At the DFT-r2SCAN level, tetragonal Mg₈CuZn₄ [I4/m] shows a worst-axis ρ0λ of 12.0 ×10⁻¹⁶ Ω m².
According to r2SCAN+rVV10, tetragonal Ba₂CaPt₄Bi₃ [P4̄m2] has a worst-axis ρ0λ of 62.7 ×10⁻¹⁶ Ω m².